Computed values

## a-HfO₂ with 6.7 F/nm², reaction HfI4* → Hf vacancy + HfI4(g) at a top Hf atom (originally bonded to 5 F and 1 O), 1.19 nm² cell
RPBE//r2SCAN+rVV10 results
remark: not checked against measurements; a state may be metastable; one patch of a glass that a learned potential made; the surface is metastable, as it has a lower form
desorption energy of the etch product: 0.79 eV